Simulation summary

free pair of neutral oxygen and osmium atoms, lowest electronic state found, head-on collision, vs. center-of-mass energy by scalar-relativistic CCSD(T) (remark: not checked against measurements; lacks spin-orbit coupling, which matters here) => minimum internuclear distance at a collision energy of 1 eV 1.301 Å, minimum internuclear distance at a collision energy of 3 eV 1.267 Å, minimum internuclear distance at a collision energy of 10 eV 1.184 Å, minimum internuclear distance at a collision energy of 30 eV 1.053 Å, minimum internuclear distance at a collision energy of 100 eV 0.863 Å